| Compound | Case | Functional | Remark | Result |
|---|---|---|---|---|
| bare p(2x2) Si(100) slab with buckled Si–Si dimers | band of the Si-N stretch of N bonded to two C and Si (mixed with the symmetric N-C stretch of CH3 bonded to N; one mode per cell) at the reacting site after the step SiMe3(NMe2) → SiMe3* + NMe2*, cell covering 1.2 square nanometres | r2SCAN+rVV10 | not checked against measurements; the product may have lower forms | out-of-plane IR intensity per cell 3.8 km/mol |
| the reaction Al(CH3)2* + Ti(CH3)Cl3* → Al(CH3)2Cl* + Ti(CH3)Cl2* on Al-terminated Al3Ti(110) | - | harmonic transition-state theory on RPBE//rev-vdW-DF2 | further bonds break past the saddle | log10 k_fwd (s⁻¹ per site, unit coverages) at 200 °C 6.2; log10 k_fwd (s⁻¹ per site, unit coverages) at 300 °C 7.2; log10 k_fwd (s⁻¹ per site, unit coverages) at 400 °C 7.9 |